r2SCAN+rVV10 gives LiPbLaCl6 in P3 a lowest zone-center optical phonon frequency of 42 cm⁻¹, a maximum zone-center phonon frequency with LO-TO splitting of 271 cm⁻¹ and an average polar-mode frequency ⟨ω⟩ of 78 cm⁻¹.
r2SCAN predicts that GeOsS in P2/m has a total magnetic moment per atom of 0.00 μ_B/atom.